DFT results

With r2SCAN, we obtain for a neutral Ag-on-Y antisite in Y2AgGa9 in P4/mmm (24-atom cell) a density of electronic states g(E) within roughly 0.4 eV on either side of the Fermi level of 0.341 states/eV per atom. With vdW-DF2, we obtain for TiVCrMn (110) in P4mm (slab thickness = 8.2 Å) (remark: doubtful: the cells may be in different spin or electronic states, so their differences needn't come from the stated change) a density of electronic states g(E) within roughly 0.2 eV on either side of the Fermi level of 1.351 states/eV per atom. With HSE06, we obtain for Cu substituting for Rh in Sc4Rh2CoZn in R-3m (1 in 8) a density of electronic states g(E) within roughly 0.4 eV on either side of the Fermi level of 0.405 states/eV per atom. Calculations on a neutral P vacancy (site 1 of 4) in InGa2P2As in P3m1 (36-atom cell, from the pure elements) with PET-OMAD-S (machine-learned potential) yield a ΔEf of 3.10 eV. With BEEF-vdW, we obtain for a neutral Ge antisite on the Sn site (GeSn) (site 1 of 3) in Ba₂Au₃Sn₄Ge in P4̄m2 (30-atom simulation cell) a density of electronic states g(E) within roughly 0.4 eV on either side of the Fermi level of 0.392 states/eV per atom. With PBEsol, we obtain for WIr₂Pd in P6̄m2 ((0001) biaxial strain, ε∥ = +0.75%) a lattice parameter a of 2.775 Å and a unit-cell edge length c of 8.846 Å. With MACE-MPA-0 (machine-learned potential), we obtain for Mg₂ZnBN₃ in I4/mmm a bulk modulus B of 111 GPa. Calculations on VIr₃ in Pm3̄m with HSE12s yield a density of electronic states g(E) within roughly 0.4 eV on either side of the Fermi level of 0.349 states/eV per atom. Calculations on KGdTe₄ (100) in P4/nbm (slab thickness = 13.5 Å) with HSE12s yield a max. atomic spin moment ms of 7.117 Bohr magnetons. With LC-ωPBE, we obtain for ZrMnRhGe in F4̄3m a calculated energy band gap of 4.92 eV. Calculations on a (110) surface slab of SrCa₂Al (~8 Å thick, indexed on the ordered crystal's axes) with PBEsol+D3 yield a work function φ of 2.94 eV. With r2SCAN, we obtain for Sc₂CoRuC₄ in P4̄m2 a crystal density of 5.712 g cm⁻³, a mean distance to the closest neighbouring atom of 1.767 Å, an average distance between Ru and its 4 nearest neighbours of 2.071 Å and an average distance between Co and its 4 nearest neighbours of 2.071 Å. Calculations on a (010) film of Ga (about 12 Å thick, with In for the outermost Ga) with PBEsol (remark: doubtful) yield a work function φ of 3.98 eV. With r2SCAN, we obtain for W₅Mo₄ in I4/mmm an average volume per atom of 15.8 Å³/atom. Calculations on MgHgZnS₃ in Imm2 with PET-OMat-S+D3(BJ) (machine-learned potential) yield a softest optical mode frequency at q = 0 (negative if unstable) of 35.85 1/cm. Calculations on a neutral Zr monovacancy (VZr) (site 3 of 8) in Zr₇As₄ in P1̄ (supercell of 44 atoms, under zirconium-rich conditions) with PET-OMAD-S (machine-learned potential) yield a ΔEf of 2.69 eV.